Y substituting for Al at the (01-12) twin boundary in corundum Al2O3, charge state q = 0, one solute per 0.98 nm² of boundary | r²SCAN (remark: not checked against measurements) | solute segregation energy to the energetically preferred site from a substitutional site in bulk Al$_{2}$O$_{3}$ (negative if bound) -1.25 eV